Within vdW-DF-cx, a (110)-oriented surface of Sc5IrNi4 (P4/mmm) (film thickness 8.8 Å) is found to have a calculated band gap of 0.00 eV.
A (100)-oriented surface of Nb6VPd (I4/mmm) (film thickness 9.1 Å) was studied in DFT (r2SCAN), where its calculated band gap equals 0.00 eV.
Within DFT-PBEsol, CdHg2S3 (Cc) is found to have a calculated band gap of 0.00 eV.
Within HSE12s, the (010) surface of CsNa2F3 (Immm) (11.4 Å film) is found to have a calculated band gap of 7.02 eV.